Calculated properties

With LDA + Landauer transport, we obtain for the fcc Cu(111) / 4 atomic planes of CsCl-type RuAl(110) / fcc Cu(111) junction (listed from the bottom up, matched at 18:8:18 surface cells, strained by up to 1.6%, close-packed rows parallel, the two leads aligned) (remark: the same calculation in r2SCAN missed its lab check on sharp joins of pure metals; an idealized interface; its magnetic state is unsure) a spin-resolved specific resistance (spin up) of 3.41 fΩ m² and a spin-down resistance-area product of 3.41 fΩ m².
With LDA + Landauer transport, we obtain for the (21-32) TB in hcp-Ti (remark: the same calculation in r2SCAN missed its lab check; its magnetic state is unsure) a spin-resolved specific resistance (spin up) of 4.79 fΩ m² and a spin-down resistance-area product of 4.79 fΩ m².
Calculations on the metal-to-metal interface of bcc Mo(110) with an interfacial O dose of 35.6 × 10¹⁴ at/cm² (listed from the bottom up, close-packed rows parallel) with LDA + Landauer transport (remark: the same calculation in r2SCAN missed its lab check on sharp joins of pure metals; an idealized interface; its magnetic state is unsure; a lower structure may exist) yield a spin-resolved specific resistance (spin up) of 15.0 fΩ m² and a spin-down resistance-area product of 13.6 fΩ m².
With PBEsol + Landauer transport, we obtain for Mn at the Σ7 (21-30)[0001] STGB in hcp Ru (substituting for Ru, 3.28 solute atoms per nm²) (remark: the same calculation in r2SCAN missed its lab check on pure metals' clean boundaries; what a magnetic solute adds depends strongly on the functional; may not be converged) a spin-resolved specific resistance (spin up) of 1.45 fΩ m² and a spin-down resistance-area product of 1.45 fΩ m².
With LDA + Landauer transport, we obtain for Co segregated at the fcc Cu Σ5 (310)[001] symmetric tilt GB (substituting for Cu, 4.95 solute atoms per nm²) (remark: the same calculation in r2SCAN missed its lab check on pure metals' clean boundaries; the functionals differ widely on the added resistance; what a magnetic solute adds depends strongly on the functional) a spin-resolved specific resistance (spin up) of 0.381 fΩ m² and a spin-down resistance-area product of 1.65 fΩ m².
With r2SCAN + Landauer transport, we obtain for Mn segregated at the fcc Rh Σ5 (310)[001] symmetric tilt GB (substituting for Rh, 1.09 solute atoms per nm²) (remark: this method missed its lab check on pure metals' clean boundaries; what a magnetic solute adds depends strongly on the functional; may not be converged) a spin-resolved specific resistance (spin up) of 1.05 fΩ m² and a spin-down resistance-area product of 1.03 fΩ m².
Calculations on the Σ25 (430)[001] symmetric tilt grain boundary in fluorite CoSi2 with LDA + Landauer transport (remark: the same calculation in r2SCAN missed its lab check on pure metals' clean boundaries; a lower structure may exist; may depend on the cell's size; its magnetic state is unsure) yield a spin-resolved specific resistance (spin up) of 2.79 fΩ m² and a spin-down resistance-area product of 2.79 fΩ m².
With r2SCAN + Landauer transport, we obtain for the Σ27 (552)[1-10] symmetric tilt grain boundary in CsCl-type RuAl (remark: this method missed its lab check on pure metals' clean boundaries) a spin-resolved specific resistance (spin up) of 2.69 fΩ m² and a spin-down resistance-area product of 2.77 fΩ m².
With LDA + Landauer transport, we obtain for a contact between two (001) faces of CoSi in the B20 structure with 7.8 carbon atoms per square nanometer in between (listed from the bottom up, close-packed rows parallel) (remark: the same calculation in r2SCAN missed its lab check on sharp joins of pure metals; an idealized interface; sensitive to the cell, as the crystal has few channels; its magnetic state is unsure; a lower structure may exist) a spin-resolved specific resistance (spin up) of 82.6 fΩ m² and a spin-down resistance-area product of 82.7 fΩ m².
Calculations on the (112) symmetric tilt grain boundary about the [1-10] axis in θ-CuAl2, with Mn replacing Al (1.21 solute atoms per nm²) with LDA + Landauer transport (remark: the same calculation in r2SCAN missed its lab check on pure metals' clean boundaries; may include another fault beside the boundary; a lower structure may exist; what a magnetic solute adds depends strongly on the functional; may not be converged) yield a spin-resolved specific resistance (spin up) of 1.06 fΩ m² and a spin-down resistance-area product of 1.38 fΩ m².
Calculations on the B20 CoSi(001) / about 10 Å of melt-quenched TaN / B20 CoSi(001) junction (the lowest in energy of 3 small samples, listed from the bottom up, close-packed rows parallel) with PBEsol + Landauer transport (remark: the same calculation in r2SCAN missed its lab check on sharp joins of pure metals; a learned potential made the glass; sensitive to the cell, as the crystal has few channels; its magnetic state is unsure) yield a spin-resolved specific resistance (spin up) of 112 fΩ m² and a spin-down resistance-area product of 112 fΩ m².
With LDA + Landauer transport, we obtain for the B20 CoSi(001) / 4 atomic planes of hcp Ru(0001) / B20 CoSi(001) junction (listed from the bottom up, matched at 5:15:5 surface cells, strained by up to 1.7%, each crystal's close-packed rows turned from the last one's by 3° then 3°) (remark: the same calculation in r2SCAN missed its lab check on sharp joins of pure metals; an idealized interface; sensitive to the cell, as the crystal has few channels; its magnetic state is unsure) a spin-resolved specific resistance (spin up) of 58.3 fΩ m² and a spin-down resistance-area product of 58.2 fΩ m².
With r2SCAN + Landauer transport, we obtain for Co on the Ni site at the Σ3 (112)[1-10] symmetric tilt grain boundary of CsCl-type NiAl (1.24 solute atoms per nm²) (remark: this method missed its lab check on pure metals' clean boundaries; the solute hardly binds there; the solute's site lies off the boundary plane; the functionals differ widely on the added resistance; what a magnetic solute adds depends strongly on the functional; the functionals differ on the solute's moment; may not be converged) a spin-resolved specific resistance (spin up) of 0.586 fΩ m² and a spin-down resistance-area product of 0.918 fΩ m².
With r2SCAN + Landauer transport, we obtain for Mn on the Ti sublattice at the (011) twin in C54 TiSi2 (0.88 solute atoms per nm², with a the shortest axis and c the longest) (remark: this method missed its lab check on pure metals' clean boundaries; the solute hardly binds there; the solute's site lies off the boundary plane; what a magnetic solute adds depends strongly on the functional; the functionals differ on the solute's moment; may not be converged) a spin-resolved specific resistance (spin up) of 2.77 fΩ m² and a spin-down resistance-area product of 1.77 fΩ m².
Calculations on the CsCl-type NiAl(110) / about 10 Å of melt-quenched Ti3SiN4 / CsCl-type NiAl(110) junction (the lowest in energy of 3 small samples, listed from the bottom up, close-packed rows parallel) with PBEsol + Landauer transport (remark: the same calculation in r2SCAN missed its lab check on sharp joins of pure metals; a learned potential made the glass; its magnetic state is unsure) yield a spin-resolved specific resistance (spin up) of 9.93 fΩ m² and a spin-down resistance-area product of 9.93 fΩ m².
With LDA + Landauer transport, we obtain for the hcp Ru(0001) / ~10 Å melt-quenched Ti2ON / hcp Ru(0001) junction (the lowest in energy of 3 small samples, listed from the bottom up, close-packed rows parallel) (remark: the same calculation in r2SCAN missed its lab check on sharp joins of pure metals; a learned potential made the glass; the film is partly ordered; its magnetic state is unsure) a spin-resolved specific resistance (spin up) of 10.9 fΩ m² and a spin-down resistance-area product of 10.9 fΩ m².
Calculations on the bcc Mo(110) / about 7 Å of melt-quenched MoO2 / fcc Cu(111) junction (the lowest in energy of 3 small samples, listed from the bottom up, matched at 11:14 surface cells, strained by up to 1.7%, each crystal's close-packed rows turned from the last one's by 4°) with r2SCAN + Landauer transport (remark: this method missed its lab check on sharp joins of pure metals; a learned potential made the glass; the film has reacted with the leads) yield a spin-resolved specific resistance (spin up) of 12.3 fΩ m² and a spin-down resistance-area product of 20.9 fΩ m².
With PBEsol + Landauer transport, we obtain for the (11-23) twin boundary in WC-type TaN (remark: the same calculation in r2SCAN missed its lab check on pure metals' clean boundaries; sensitive to the cell, as the crystal has few channels) a spin-resolved specific resistance (spin up) of 54.4 fΩ m² and a spin-down resistance-area product of 60.2 fΩ m².
Calculations on the Al-terminated θ-CuAl2(110) / 4 atomic planes of hcp Ti(0001) / Al-terminated θ-CuAl2(110) junction (listed from the bottom up, matched at 1:3:1 surface cells, strained by up to 3.7%, close-packed rows parallel) with PBEsol + Landauer transport (remark: the same calculation in r2SCAN missed its lab check on sharp joins of pure metals; an idealized interface; its magnetic state is unsure) yield a spin-resolved specific resistance (spin up) of 8.00 fΩ m² and a spin-down resistance-area product of 8.00 fΩ m².
With r2SCAN + Landauer transport, we obtain for Mn substituting for Sc at the Σ5 (310)[001] symmetric tilt grain boundary in L12 Al3Sc (1.89 solute atoms per nm²) (remark: this method missed its lab check on pure metals' clean boundaries; what a magnetic solute adds depends strongly on the functional; may not be converged) a spin-resolved specific resistance (spin up) of 4.72 fΩ m² and a spin-down resistance-area product of 3.87 fΩ m².
With PBEsol + Landauer transport, we obtain for the bcc-W(110)/hcp-Ti(0001)/bcc-W(110) trilayer with 2 atomic layers of Ti (listed from the bottom up, matched at 15:14:15 surface cells, strained by up to 1.3%, close-packed rows parallel) (remark: the same calculation in r2SCAN missed its lab check on sharp joins of pure metals; an idealized interface; a layer is distorted or partly rebuilt; its magnetic state is unsure) a spin-resolved specific resistance (spin up) of 3.78 fΩ m² and a spin-down resistance-area product of 3.78 fΩ m².
With PBEsol + Landauer transport, we obtain for the hcp/bcc Ti(0001)/Mo(110) heterointerface (listed from the bottom up, matched at 14:15 surface cells, strained by up to 0.7%, close-packed rows parallel) (remark: the same calculation in r2SCAN missed its lab check; an idealized interface; may not be converged; its magnetic state is unsure) a spin-resolved specific resistance (spin up) of 4.64 fΩ m² and a spin-down resistance-area product of 4.65 fΩ m².
Calculations on the Co-doped Σ9 (114)[1-10] symmetric tilt grain boundary in bcc W (substituting for W, 4.69 solute atoms per nm²) with r2SCAN + Landauer transport (remark: this method missed its lab check on pure metals' clean boundaries; what a magnetic solute adds depends strongly on the functional; the functionals differ on the solute's moment; may not be converged) yield a spin-resolved specific resistance (spin up) of 3.41 fΩ m² and a spin-down resistance-area product of 2.85 fΩ m².
Calculations on the Σ9 (114)[1-10] symmetric tilt grain boundary in bcc V with r2SCAN + Landauer transport (remark: this method missed its lab check; may be that of a magnetically ordered state, which other functionals don't give; may not be converged; its magnetic state is unsure) yield a spin-resolved specific resistance (spin up) of 3.61 fΩ m² and a spin-down resistance-area product of 3.36 fΩ m².